Simulation summary

- hexagonal InAl11O17 (space group P6_3/mmc): DFT-HSE06 magnetization M 0.00 μB/atom
- rhombohedral lanthanum orthoborate (LaBO3) (space group R-3c): DFT-r2SCAN magnetization M 0.00 μB/atom
- tetragonal Cs2SbBr5 (space group I4mm): r2SCANh magnetization M 0.00 μB/atom
- monoclinic SrCa5O6 (space group C2/m): r2SCAN+rVV10 magnetization M 0.00 μB/atom
- monoclinic Fe3RhAs8 (space group P2/m): DFT-r2SCAN magnetization M 0.03 μB/atom
- tetragonal Gd4Te7 (space group P-4m2): r2SCAN+rVV10 (remark: the magnetic order is undecided) magnetization M 0.00 μB/atom
- tetragonal Ag2MgSiS4 (space group I-42m): r2SCAN+rVV10 magnetization M 0.00 μB/atom
- ErNi4As2 (space group P42/mnm): DFT-r2SCAN (remark: 4f moments left out) magnetization M 0.00 μB/atom
- tetragonal SrAu2S2 (space group I4_1/amd): DFT-r2SCAN magnetization M 0.00 μB/atom
- tetragonal ordered ScMg0.75Zn0.25 (space group P4/mmm): DFT-r2SCAN (remark: the magnetic order is undecided) magnetization M 0.00 μB/atom
- tetragonal CaGa2GeN4 (space group I-42m): DFT-HSE06 magnetization M 0.00 μB/atom
- Zn2InPN4 (space group Pmn21): DFT-HSE06 magnetization M 0.00 μB/atom
- monoclinic holmium oxysulfate (Ho2O2(SO4)) (space group C2/c): r2SCAN+rVV10 (remark: 4f moments left out) magnetization M 0.00 μB/atom
- orthorhombic MnIrO4 (space group Cmmm): r2SCAN+rVV10 magnetization M 0.35 μB/atom
- orthorhombic BiRhTe (space group Pca2_1): r2SCAN+rVV10 magnetization M 0.00 μB/atom
- orthorhombic Ba2Y2O5 (space group Pbam): DFT-r2SCAN magnetization M 0.00 μB/atom
- orthorhombic thallium(I) metavanadate (TlVO3) (space group Pbcm): DFT-r2SCAN magnetization M 0.00 μB/atom
- tetragonal Cu2MgSiSe4 (space group I-42m): DFT-r2SCAN magnetization M 0.00 μB/atom
- orthorhombic Y3CBi (space group Cmcm): DFT-r2SCAN (remark: the magnetic order is undecided) magnetization M 0.08 μB/atom
- tetragonal Ga2GeSe (space group I-42d): DFT-r2SCAN magnetization M 0.00 μB/atom
- CuGa5S8 (space group C2): DFT-r2SCAN magnetization M 0.00 μB/atom
- orthorhombic calcium scandium oxide (CaSc2O4) (space group Cmce): DFT-HSE06 magnetization M 0.00 μB/atom
- hexagonal SrZnOSe (space group P6_3mc): DFT-r2SCAN magnetization M 0.00 μB/atom
- hexagonal NbVGeC (space group P6_3mc): DFT-r2SCAN magnetization M 0.00 μB/atom
- half-Heusler LiMgBi (space group F-43m): r2SCAN+rVV10 magnetization M 0.00 μB/atom
- trigonal Bi2Te (space group P-3m1): optB86b-vdW magnetization M 0.00 μB/atom
- Ga8As7P (space group F-43m): DFT-HSE06 magnetization M 0.00 μB/atom
- trigonal PbMn2O6 (space group P-31m): DFT-HSE06 (remark: the magnetic order is undecided) magnetization M 0.00 μB/atom
- hcp scandium (space group P6_3/mmc): r2SCAN+rVV10 magnetization M 0.68 μB/atom
- AgScSeS (space group P3m1): DFT-r2SCAN magnetization M 0.00 μB/atom
- Cs2GeS3 (space group Cmce): r2SCAN+rVV10 magnetization M 0.00 μB/atom
- tetragonal Rh2VSn (space group I4/mmm): DFT-r2SCAN magnetization M 0.00 μB/atom